formula; space group; system; method; remark; Fermi-contact hyperfine coupling a for silicon-29 [MHz]; ²⁹Si anisotropic hyperfine parameter b (with A∥ = a + 2b) [MHz]
diamond cubic Si; Fd-3m; Te on Si's site next to a vacancy of Si, charge 0, spin 1, about C3v symmetry, nucleus: Si with 4 Si at 2.36 Å, 3.95 Å from the atom with the most spin, mean of 3 alike; HSE; "the ground state is unsure; the isotropic part lacks core polarization"; -8.43; -1.50
3C-silicon carbide; F-43m, cubic; (B_Si + B_C) complex, 3C polytype, charge -1, spin 1/2, about C3v symmetry, nucleus: Si with 3 C at 1.89 to 1.92 Å and 1 B at 1.93 Å, 1.93 Å from the atom with the most spin, mean of 3 alike; DD-PBE0 on HSE06 geometries; the isotropic part lacks core polarization; 10.5; -1.42